Calculated properties

Ta0.94Hf0.06Ox glass by r2SCAN+rVV10 (remark: a learned potential made the glass) -> harmonic phonon specific heat at 100 K 0.125 J g⁻¹ K⁻¹, harmonic phonon specific heat at 150 K 0.183 J g⁻¹ K⁻¹, harmonic phonon specific heat at 200 K 0.228 J g⁻¹ K⁻¹, harmonic phonon specific heat at 250 K 0.263 J g⁻¹ K⁻¹, harmonic phonon specific heat at 300 K 0.289 J g⁻¹ K⁻¹, harmonic phonon specific heat at 400 K 0.324 J g⁻¹ K⁻¹